Computed values

When Au2InSb [Pm, No. 6] (uniaxially strained by -1.5% along [010]) is calculated with DFT (PBEsol), the lowest zone-center optical phonon frequency (negative if imaginary) is 40.85 1/cm. When CoNiAl2 [P4/mmm] (on the lattice of CoNiZn2) is calculated with HSE06 hybrid DFT, the lowest zone-center optical phonon frequency (negative if imaginary) is 129.6 1/cm.